Calculated properties

[DFT (r2SCAN)] La4YCu5 (space group P4/mmm): formation energy from the elements = -0.14 eV per atom
[DFT (LDA)] MgHgTeSe (space group No. 6) (remark: doubtful: it includes the strain energy of another functional's geometry): formation energy from the elements = -0.58 eV per atom
[DFT-PBEsol] YIr4Ga6 (space group No. 121): formation energy from the elements = -0.50 eV per atom
[optB88-vdW] Pd4AuZn5 (space group No. 123) (remark: doubtful: it includes the strain energy of another functional's geometry): formation energy from the elements = -0.46 eV per atom
[DFT (LDA)] calcium metastannate (space group No. 148) (remark: doubtful: it includes the strain energy of another functional's geometry): formation energy from the elements = -2.62 eV per atom
[AM05] La6RhCo2 (space group No. 162) (remark: doubtful: it includes the strain energy of another functional's geometry): formation energy from the elements = -0.10 eV per atom
[DFT (LDA)] TiSn3S3Se5 (space group Pm) (remark: doubtful: it includes the strain energy of another functional's geometry): formation energy from the elements = -0.56 eV per atom
[DFT-PBEsol] In2Al5GaP6Sb2 (space group No. 6): formation energy from the elements = -0.31 eV per atom
[LAK] Sr2Pb2Sb2O (space group I4mm) (remark: doubtful: it includes the strain energy of another functional's geometry): formation energy from the elements = -1.06 eV per atom
[RPA@PBEsol] Co3Si2Ge (space group P-3m1) (remark: doubtful: it includes the strain energy of another functional's geometry): formation energy from the elements = -0.12 eV per atom
[hybrid DFT (HSE06)] La3RhAl3Sn2 (space group No. 189) (remark: doubtful: it includes the strain energy of another functional's geometry): formation energy from the elements = -0.85 eV per atom
[PET-OMAD-S (machine-learned potential)] Zr2Zn3 (space group Fdd2): formation energy from the elements = -0.27 eV per atom
[DFT (LDA)] YInN2 (space group No. 47) (remark: doubtful: it includes the strain energy of another functional's geometry): formation energy from the elements = -1.03 eV per atom
[r²SCAN+rVV10] MoNiSi (space group No. 62) (remark: doubtful: it includes the strain energy of another functional's geometry): formation energy from the elements = -0.49 eV per atom
[DFT (r2SCAN)] Ag2CdSiSe2Te2 (space group No. 5): formation energy from the elements = -0.32 eV per atom
[DFT (r2SCAN)] Zr4N5 (space group C2/m): formation energy from the elements = -1.85 eV per atom
[PET-OMAD-S (machine-learned potential)] WIr2Ga (space group No. 123): formation energy from the elements = -0.38 eV per atom
[DFT (r2SCAN)] CdPbTa2O7 (space group No. 74): formation energy from the elements = -2.54 eV per atom
[hybrid DFT (HSE06)] Ca2SF2 (space group P-3m1): formation energy from the elements = -3.34 eV per atom
[r²SCAN+D3(BJ)] ordered TaSe2.25S0.75 (space group No. 6): formation energy from the elements = -0.82 eV per atom
[rev-vdW-DF2] MoReS4 (space group No. 7), sheet, thickness 1 layer: formation energy from the elements = -0.66 eV per atom
[hybrid DFT (HSE06)] K2InTiCl6 (space group R-3): formation energy from the elements = -1.78 eV per atom
[hybrid DFT (HSE06)] BaCoSi2 (space group No. 59) (remark: doubtful: it includes the strain energy of another functional's geometry): formation energy from the elements = -0.34 eV per atom
[optB88-vdW] LaPt2Ge (space group No. 62) (remark: doubtful: it includes the strain energy of another functional's geometry): formation energy from the elements = -0.93 eV per atom
[hybrid DFT (HSE06)] Ni7GaAs2 (space group No. 139) (remark: doubtful: it includes the strain energy of another functional's geometry): formation energy from the elements = -0.29 eV per atom
[hybrid DFT (HSE06)] ZrTi2PdNi3P4 (space group No. 6) (remark: doubtful: it includes the strain energy of another functional's geometry): formation energy from the elements = -1.04 eV per atom
[MACE-MPA-0 (machine-learned potential)] Sr2In3GaO8 (space group R-3m): formation energy from the elements = -2.12 eV per atom
[WC] K2NaYCl6 (space group No. 148): formation energy from the elements = -2.15 eV per atom
[rev-vdW-DF2] WMoSTe3 (space group No. 11), sheet, thickness 1 layer: formation energy from the elements = -0.26 eV per atom
[SCAN] WO2 (space group Pbcn) (remark: doubtful: it includes the strain energy of another functional's geometry): formation energy from the elements = -2.02 eV per atom [lab value: WO2 (P21/c): formation enthalpy -570 kJ/mol (298 K)]
[DFT-PBEsol] HfNbCoSi2 (space group No. 12): formation energy from the elements = -0.84 eV per atom
[PET-OMat-S (machine-learned potential)] WCl3Br (space group No. 71) (remark: doubtful: it includes the strain energy of another functional's geometry): formation energy from the elements = -0.95 eV per atom